Computed values

| Formula | Symmetry | Method | Result |
|---|---|---|---|
| tetragonal V₂Ni₂SrO₈ | I4₁cd | HSE | electronic permittivity 4.19; refractive index 2.05; birefringence 0.022; reflectance below the gap 0.118; electronic polarisability 19.0 Å³ per formula unit |
| olivine-type SnMg₂S₄ | - | HSE | electronic permittivity 4.98; refractive index 2.23; birefringence 0.181; reflectance below the gap 0.145; electronic polarisability 20.8 Å³ per formula unit |
| rhombohedral HgP₂ | R3m | HSE | electronic permittivity 17.5; refractive index 4.18; birefringence 1.267; reflectance below the gap 0.377; electronic polarisability 13.8 Å³ per formula unit |
| rhombohedral Mn₃Mg₈O₁₁ | R3̄m | r2SCAN+U and HSE06 | electronic permittivity 3.38; ionic permittivity 9.13; refractive index 1.84; birefringence 0.017; reflectance below the gap 0.087; electronic polarisability 22.7 Å³ per formula unit |
| orthorhombic Ca₂MnO₄ (dicalcium manganate) | Cmce | HSE | electronic permittivity 4.95; refractive index 2.23; birefringence 0.057; reflectance below the gap 0.144; electronic polarisability 10.9 Å³ per formula unit |
| hexagonal Al₃YC₃ | P6₃/mmc | HSE | electronic permittivity 9.33; refractive index 3.05; birefringence 0.167; reflectance below the gap 0.257; electronic polarisability 15.4 Å³ per formula unit |
| orthorhombic GeVO₄ | Cmmm | PBEsol+U | electronic permittivity 6.81; ionic permittivity 36.4; refractive index 2.61; birefringence 0.343; reflectance below the gap 0.199; electronic polarisability 9.06 Å³ per formula unit |
| Sr7Ir4O19 | P-1 | HSE | electronic permittivity 5.77; refractive index 2.40; birefringence 0.134; reflectance below the gap 0.170; electronic polarisability 57.5 Å³ per formula unit |
| orthorhombic Fe₂DyBaO₅ | Pmma | r2SCAN+U and HSE06 | electronic permittivity 4.76; ionic permittivity 21.2; refractive index 2.18; birefringence 0.108; reflectance below the gap 0.138; electronic polarisability 15.5 Å³ per formula unit |
| orthorhombic GaLaCaO₄ | Pnma | HSE | electronic permittivity 3.30; refractive index 1.82; birefringence 0.015; reflectance below the gap 0.084; electronic polarisability 11.2 Å³ per formula unit |
| orthorhombic TaSc₃O₇ | Cmcm | HSE | electronic permittivity 4.44; refractive index 2.11; birefringence 0.068; reflectance below the gap 0.127; electronic polarisability 16.1 Å³ per formula unit |
| orthorhombic Y₃O₄Br | Cmcm | r²SCAN | electronic permittivity 3.78; ionic permittivity 9.19; refractive index 1.94; birefringence 0.021; reflectance below the gap 0.103; electronic polarisability 15.9 Å³ per formula unit |